Calculated properties

At the r²SCAN level, Pt4Cu3 in R3 shows a colour CIELAB (L*) of 86, a colour CIELAB (a*) of 1, a colour CIELAB (b*) of 4 and a colour CIELAB (C*) of 4.
At the r2SCAN+rVV10 level, Sb2F13 in P-1 shows an elastic constant (C45) of -1.6 GPa, an elastic constant (C46) of 0.4 GPa and an elastic constant (C56) of 3.5 GPa.
At the r²SCAN level, Nb5B6 in Cmmm shows a permittivity at 633 nm (ε1) of 0.58 and a permittivity at 633 nm (ε2) of 20.
At the r²SCAN level, CaCuAu4Ga2 in R-3m shows an electrons per atom (filled shells, Ga 4p) of 2.6 and a band centre from the Fermi level (filled shells, Ga 4p) of -3.59 eV.
According to r²SCAN, Yb2Pt in Pnma has an interband ε2 (0.5 eV) of 67, an interband ε2 (0.75 eV) of 53, an interband ε2 (1 eV) of 28, an interband ε2 (1.25 eV) of 26, an interband ε2 (1.5 eV) of 24 and an interband ε2 (2 eV) of 22.
At the r²SCAN level, CuZr4Se8 in F-43m shows a field gradient Vzz (Cu) of 0.00 ×10²¹ V/m², a field gradient Vzz (Zr) of 2.11 ×10²¹ V/m², a field gradient's asymmetry (Zr) of 0.00, a quadrupole coupling size (Zr) of 9.00 MHz and a highest NQR line (Zr) of 2.70 MHz.
According to r2SCAN+rVV10, C4H10N8NiS2 in C2/c has an elastic constant (C46) of -1.3 GPa.
At the r²SCAN level, Zr4GeAs in P4/mcc shows an electrons per atom (filled shells, Zr 4d) of 3.1, a band centre from the Fermi level (filled shells, Zr 4d) of -1.75 eV, an electrons per atom (filled shells, Ge 4s) of 1.3, a band centre from the Fermi level (filled shells, Ge 4s) of -9.14 eV, an electrons per atom (filled shells, Ge 4p) of 3.0 and a band centre from the Fermi level (filled shells, Ge 4p) of -3.13 eV.